At the HSE06 ΔSCF on r2SCAN+rVV10 geometries level, an O atom (bonded to C, and to La of the surface; accepting an H bond from O) of intact adsorbed acetylacetone (enol) on hydroxylated hexagonal La2O3(0001), with 10.0 OH per nm² (coverage 0.83 per nm²) (remark: not checked against measurements; one of several forms of this termination; the surface is metastable, as it has a lower form; at best metastable, as a reacted form is lower; a bond of the surface opens; a little less sure, as it converged slowly) shows an O 1s binding energy minus that of O bonded to C in gaseous acetylacetone of -2.83 eV.
At the r²SCAN level, the hydrogen-yttrium pair (H_i–Y_Hf) in ferroelectric orthorhombic hafnium(IV) oxide (most stable configuration of each charge state) (remark: not checked against measurements) shows a lowest eigenvalue of the elastic dipole tensor in charge state -2, with the Fermi level at the VBM (positive for lattice expansion) of 6.4 eV, a middle of the three eigenvalues of the elastic dipole P, charge state q = -2, Fermi level pinned at the VBM, P > 0 for expansion of 11.8 eV and a highest elastic dipole principal value for the defect with charge -2, Fermi level at the top of the valence band (expansion positive) of 24.0 eV.
According to HSE06, iron incorporated on the tantalum sublattice (FeTa) in Aurivillius-phase strontium bismuth tantalum oxide (Cmc2_1, orthorhombic) (remark: may be too deep; less sure for a partly filled d or f shell; the host's gap is unsure; this method missed its lab check) has a (2+/1-) defect level above the top of the valence band of 0.96 eV, a (2+/1-) defect level below the bottom of the conduction band of 2.80 eV, a (1-/2-) defect level above the top of the valence band of 0.97 eV, a (1-/2-) defect level below the bottom of the conduction band of 2.79 eV, a (2-/3-) defect level above the top of the valence band of 3.30 eV and a (2-/3-) defect level below the bottom of the conduction band of 0.45 eV.
At the r²SCAN level, an O atom (bonded to 4 Zn; 3.01 Å from the defect) at an O vacancy with one H 2.3 Å away (charge -1; as H on metal; the missing O was bonded to 1 Ga and 3 Zn; the metals nearest to the vacant site are Ga at 1.5 Å, Zn at 1.7 Å, Zn at 1.7 Å, Zn at 2.6 Å and In at 3.4 Å) in amorphous InGaZnO_x (In/Ga/Zn molar ratio 1/3/6) (remark: such values missed their lab check; a learned potential made the glass; metals trap two of the electrons, and in HSE06 such forms are almost never as stable as charge +1) shows a C_Q(¹⁷O) of -1.45 MHz and an asymmetry parameter η of the electric field gradient tensor of 0.37.
According to DD-PBE0 on HSE06 geometries, the titanium-scandium pair (TiHf–ScHf) in hafnium zirconate (Pc, monoclinic) (ferroelectric orthorhombic phase with alternating (001) planes of Hf and Zr, q = 0, S = 1/2, near-C1 symmetry) (remark: a lower, rearranged state exists) has a total spin-up minus spin-down population of the Hf atoms of 0.00 electrons, a total spin-up minus spin-down population of the O atoms of 1.05 electrons, a total spin-up minus spin-down population of the Sc atoms of -0.01 electrons, a total spin-up minus spin-down population of the Ti atoms of -0.03 electrons and a total spin-up minus spin-down population of the Zr atoms of -0.01 electrons.
According to harmonic transition-state theory on RPBE//rev-vdW-DF2, SiF3* → SiF2* + F* on Ir(100) has a log10 of the forward rate coefficient in s⁻¹ at 200 °C of -1.6, a log10 of the forward rate coefficient in s⁻¹ at 300 °C of 0.9, a log10 of the forward rate coefficient in s⁻¹ at 400 °C of 2.6 and a lg(k_rev/s⁻¹) at 300 °C, site-normalised, unit coverages of 8.7.
At the rev-vdW-DF2//r2SCAN+rVV10 level, the reaction O-H* + ZrCp(NMe2)3 → O-Zr(NMe2)3* + CpH (first ligand exchange) on hydroxylated monoclinic ZrO2(-111) with 4.5×10¹⁴ cm⁻² bridging OH groups (slab model with a 1.33 nm² lateral cell) (remark: r2SCAN+rVV10 missed its lab check on barriers; a higher saddle may lie on the way; the saddle covers only a later part of the step; the saddle covers only part of the step) shows a reverse reaction barrier relative to the adsorbed product state of 0.71 eV.
At the HSE06 level, a germanium vacancy defect (VGe) in quartz-type germanium(IV) oxide (spin-polarized, total moment 0 μB at charge state 0 and 1 μB at charge state -1, not the lowest-energy structure but a metastable one at charge state 0) (remark: a lower electronic state was found; it has rearranged away from the named sites; one charge is never the lowest (negative U); from an extrapolated curve; such values missed their lab check) shows an energy released on relaxing charge state -1 from the equilibrium geometry of charge state 0 to its own of 4.17 eV.
According to PBEsol ΔSCF on HSE06 geometries, a Zn atom (bonded to 4 O at 1.88 to 2.08 Å; 2.0 Å from the defect's centre; 1.1 Å into the amorphous InGaZnO4 from the interface) at an O vacancy (charge +2; 2.2 Å into the amorphous InGaZnO4 from the interface) in a stack of amorphous InGaZnO4 with an amorphous SiO2 overlayer (remark: atoms' shifts narrowly missed their lab check; one small model of the interface; includes a wider rearrangement of the stack; an unsure alignment; the defect has rebonded away from its first site) has a Zn 2p core-level shift relative to the same atom in the defect-free structure of 0.05 eV, an initial-state component of the Zn 2p CLS vs. the same atom in the defect-free cell of 0.14 eV and a final-state contribution to the Zn 2p core-level shift relative to the same atom without the defect of -0.09 eV.
At the optB88-vdW//rev-vdW-DF2 level, CHNH_ads → CH_ads + NH_ads on ScSi(010) (Sc/Si-term., c < a < b) (remark: not checked against measurements) shows a reaction energy E_rxn, non-interacting separate adsorbates of -0.18 eV.
At the optB88-vdW//rev-vdW-DF2 level, SiH3SiH2 adsorbed on Si-terminated tetragonal WSi2(112) precovered with 4.0 N(CH3)2 per nm² (1.24 nm² cell) (remark: the same calculation in rev-vdW-DF2 missed its lab check on clean surfaces) shows a formation energy relative to SiH4(g) and H2(g) of -0.52 eV and an E_ads − E_ads(clean surface), positive if weaker of 0.45 eV.
According to r2SCAN on HSE06 geometries, the germanium-gallium pair (GeSi–GaSi) in quartz (silicon(IV) oxide) (P3_221, trigonal) (charge 0, spin 1/2, about C1 symmetry, nucleus: O with 1 Si at 1.60 Å and 1 Ga at 1.78 Å, 2.75 Å from the atom with the most spin) (remark: HSE06, which gave the structure, may spread the hole too far) has an electric quadrupole interaction constant eQV_zz/h of O-17 of -3.95 MHz and a N↑ − N↓ in the atom's Voronoi cell of 0.107 electrons.
According to r2SCAN ΔSCF on r2SCAN+rVV10 geometries, a C atom (bonded to O and 3 C; one of 4 alike) of intact adsorbed Hf(OtBu)4 on amorphous Al2O3 bearing 7.2 OH groups per square nanometer (coverage 0.45 × 10¹⁴ cm⁻²) (remark: its lab check passed, but had no case like this; one small patch, and a learned potential made the glass; the surface is metastable, as it has a lower form; partly dissociated, with a bond stretched by over 18%; a bond of the surface opens) has a binding energy Eb of the carbon 1s level with respect to the vacuum level of the surface without adsorbates (calibrated to one measured line) of 291.37 eV.
At the rev-vdW-DF2 level, solid Cd(diglyme)(hfac)2 (molecular crystal, space group P-1, 4 formula units per primitive cell) shows a mass density of 1.908 g cm⁻³ and a lowest optical phonon frequency ω_opt(Γ) of 13 1/cm.
According to r²SCAN, P_Ta in a-Ta40W35Si25 (unweighted average over sites) (remark: not checked against measurements; a learned potential made the glass; only 1 site gave a value; sites were chosen for an easy hop of the host's atom) has a hopping barrier to a neighbouring vacant Ta site of 0.34 eV.
According to DD-RSH-CAM, iron incorporated on the gallium sublattice (FeGa) in GaAlSb2 (P-4m2, tetragonal) (ordered alloy) (remark: this method missed its lab check) has a highest thermodynamically stable charge state of 0.00 e and a minimum stable charge state of -1 e.